Computed values

1. thiospinel Ni2CoS4 (space group Fd-3m): PBEsol+DMFT at 600 K with a fixed double counting magnetic-ion contribution to the states at the poorer edge of the DMFT gap (0 if there is no gap or a wide band sets it) 0.0 %
2. Cu3Au-type Pt<sub>3</sub>Mn, double counting: fixed, kelvin: 600: PBEsol+DMFT at 600 K with a fixed double counting magnetic-ion contribution to the states at the poorer edge of the DMFT gap (0 if there is no gap or a wide band sets it) 0.0 %
3. Be<sub>5</sub>Co (space group F-43m, #216), double counting: fixed, kelvin: 600: PBEsol+DMFT at 600 K with a fixed double counting magnetic-ion contribution to the states at the poorer edge of the DMFT gap (0 if there is no gap or a wide band sets it) 0.0 %
4. BeMnNb (space group Imma, #74), double counting: fixed, kelvin: 600: PBEsol+DMFT at 600 K with a fixed double counting magnetic-ion contribution to the states at the poorer edge of the DMFT gap (0 if there is no gap or a wide band sets it) 0.0 %, DMFT average long-lived local moment per Mn atom 0.5 μ_B